| Crystal | Space group | Functional | RPBE molecular adsorption energy of CH4 [eV] |
|---|---|---|---|
| Ga5HfN7Zn(0 1 0) surface | Cm, No. 8 | RPBE | -0.18 |
| Ca6O8Zr(2 1 1) surface | Fm-3m, No. 225 | RPBE | -0.13 |